| compound | symmetry | theory | remark | alloy formation enthalpy from the C2/m parent compounds HfZrS3 and HfZrO3 [meV atom⁻¹] |
|---|---|---|---|---|
| Zr2Hf2S5O | Cm | DFT (r2SCAN) | doubtful: the cell and its end members may not have kept one structure | 30.76 |